Calculated properties

HfO2 (amorphous, 6.7 surface F per nm²), surface Hf atom (bonded to 7 O, and to F of the adsorbate; 3.8 Å below the adsorbate-free surface's top heavy atom) beside intact adsorbed F2, adsorbed at a surface density of 0.84 × 10¹⁴ per cm² by PBEsol ΔSCF on r2SCAN+rVV10 geometries (remark: its lab check passed, but had no case like this; one small patch, and a learned potential made the glass; the surface is metastable, as it has a lower form; partly dissociated, with a bond stretched by over 18%; its calibration, in a metal, may not carry over; at best metastable, as a reacted form is lower; less sure for a transition metal in a compound) → EB(Hf 4f7/2) (adsorbate-free surface E_vac = 0, calibrated to one experimental line) 22.08 eV